Computed values

The (010) surface of In2ZrF6 (space group C2/m) (11.6 Å film) was studied in HSE12s, where its calculated band gap equals 3.77 eV. Within HSE06 hybrid DFT, the (10-10) face of CeInPt (space group P-62m) (19.5 Å thick film) is found to have a calculated band gap of 0.00 eV. Experiment gives bulk CeInPt (P-62m) a band gap of 0 eV (a metal, no gap). Within HISS, Hg₂SSe₃Zn₂ (space group Cm) is found to have a calculated band gap of 1.10 eV. Within LDA (VWN), HfSe₄Te (space group C2/m) is found to have a calculated band gap of 0.56 eV. The (100) face of Ni₃Pt (space group I4/mmm) (9.0 Å thick film) was studied in r2SCAN+rVV10, where its calculated band gap equals 0.00 eV. The (010) surface of MgZn3SeTe3 (space group Cm) (8.5 Å film) was studied in HISS, where its calculated band gap equals 3.22 eV. Within HSE06 hybrid DFT, the (010) face of AgGaSr₂ (space group Amm2) (9.1 Å thick film) is found to have a calculated band gap of 0.00 eV. The (110) face of Ag₂BrCl (space group Fmm2) (8.1 Å thick film) was studied in DFT (PBEsol), where its calculated band gap equals 2.07 eV. Na2LiTeF (space group P4/mmm) was studied in M06-HF, where its calculated band gap equals 7.97 eV. Within r2SCAN meta-GGA, the (11-20) surface of InAlSb2 (space group R3m) (4.5 Å film) is found to have a calculated band gap of 1.52 eV. Within r2SCAN meta-GGA, the (100) surface of LaFe2AlO6 (space group Imm2) (8.4 Å film) is found to have a calculated band gap of 0.35 eV. AlIn7 (space group P-6m2) was studied in HSE06 hybrid DFT, where its calculated band gap equals 0.00 eV.